Computed values

We ran optB88-vdW on the (10-10) hexagonal Nb2ZnAl3 surface in No. 194 (8.9 Å film) (remark: doubtful: it includes the strain energy of another functional's geometry) and found that its surface energy per unit area is 1.89 J m-2.